Computed values

- orthorhombic dinickel silicide [Pnma, no. 62], He trapped at a vacancy of Ni, energetically preferred site on the nickel sublattice, helium adjacent to 5 Si and 8 Ni: RPBE on rescaled r2SCAN geometries (remark: not checked against measurements; includes the vacancy's move to another kind of site) binding energy of interstitial He to the vacancy (positive if they attract, without zero-point energy) 2.77 eV, binding energy of interstitial He to the vacancy (positive if they attract, with zero-point energy from r2SCAN) 2.79 eV
- hexagonal titanium [P63/mmc, no. 194], He trapped at a vacancy, He adjacent to 3 Ti: RPBE on rescaled r2SCAN geometries (remark: not checked against measurements) binding energy of interstitial He to the vacancy (positive if they attract, without zero-point energy) 1.32 eV, binding energy of interstitial He to the vacancy (positive if they attract, with zero-point energy from r2SCAN) 1.37 eV